Computed values

Crystal & Symmetry & Case & Functional & Remark & Polycrystalline shear wave velocity [km s⁻¹] & Elastic Debye temperature θD [K] \\
\hline
B2 Co1 Pd1 & Pmc21 & SL with (m, n) = (1, 1) & PBEsol & - & 3.234 & 521.2 \\
RuWO4 & Cmmm & 1 + 1 superlattice & PBEsol & - & 3.563 & 538.2 \\
B2 Co1 Sc1 & Amm2 & - & r2SCAN & doubtful: it relaxed to a cell whose proportions differ from the given one's by over 8% & 3.952 & 578.1 \\
Ta6FeRu & Amm2 & 1 + 1 superlattice & PBEsol & - & 2.342 & 310.0 \\
Cr4AlGa & P4/mmm & 1 + 1 superlattice & PBEsol & doubtful & 4.054 & 581.3 \\
Br1 Cl1 H2 O2 Pb2 & P3m1 & - & PBEsol & - & 1.402 & 176.6 \\
InGaBiAs & Pmm2 & 1 + 1 superlattice & PBEsol & - & 1.760 & 189.1 \\
Al1 Co1 Ni1 Ta1 & F-43m & SL with (m, n) = (1, 1) & PBEsol & - & 2.206 & 317.3 \\
As2 Cu1 La1 Na1 Ni1 & P3m1 & SL with (m, n) = (1, 1) & PBEsol & - & 2.334 & 285.1 \\
Al2 Mg1 S2 Se2 & C2 & SL with (m, n) = (1, 1) & PBEsol & - & 2.566 & 297.9 \\
PdPtB & Pmn21 & 1 + 1 superlattice & HSE06 & - & 2.010 & 288.9 \\
N4 Os1 Ru1 & P2/m & SL with (m, n) = (1, 1) & HSE06 & - & 4.667 & 745.0 \\